Simulation summary

Ca3Mg4Sc (P4/mmm), (110) facet, slab thickness = 5.3 Å; MS-B86bl (remark: doubtful: it includes the strain energy of another functional's geometry); specific surface energy 0.6 J/m²
Cs2RhF4Cl2 (I4/mmm), (100) surface, 13.8 Å film; BEEF-vdW (remark: doubtful: it includes the strain energy of another functional's geometry); specific surface energy 0.2 J/m²
AgBiSn (R-3m), (10-11) facet, slab thickness = 11.5 Å; DFT-PBEsol; specific surface energy 0.5 J/m²
CoCu4Pt (P-3m1), (10-10) facet, slab thickness = 6.7 Å; DFT (LDA) (remark: doubtful: it includes the strain energy of another functional's geometry); specific surface energy 2.4 J/m²
GaInTi2 (P4/mmm), (110) facet, slab thickness = 4.1 Å; hybrid DFT (HSE06) (remark: doubtful: it includes the strain energy of another functional's geometry); specific surface energy 1.6 J/m²
AlTi3 (Pmmn), (100) facet, slab thickness = 9.2 Å; BLYP (remark: doubtful: it includes the strain energy of another functional's geometry); specific surface energy 1.5 J/m²
Ba3LaO4 (C2/m), (010) facet, slab thickness = 7.5 Å; BEEF-vdW (remark: doubtful: it includes the strain energy of another functional's geometry); specific surface energy 0.6 J/m²
AuInSr (Pnma), (010) facet, slab thickness = 7.1 Å; PET-OMat-S (machine-learned potential); specific surface energy 0.6 J/m²
BiMg5 (P-62m), (10-10) facet, slab thickness = 4.8 Å; DFT (r2SCAN); specific surface energy 0.7 J/m²
CrB-type NbB (Cmcm), (100) surface, 4.9 Å film; optB88-vdW (remark: doubtful: it includes the strain energy of another functional's geometry); specific surface energy 3.8 J/m²
CrHf2N3 (Immm), (010) facet, slab thickness = 8.9 Å; hybrid DFT (HSE06) (remark: doubtful: it includes the strain energy of another functional's geometry); specific surface energy 1.1 J/m²
Co3CuAl4 (P2/m), (110) surface, 9.2 Å film; DFT (r2SCAN); specific surface energy 2.0 J/m²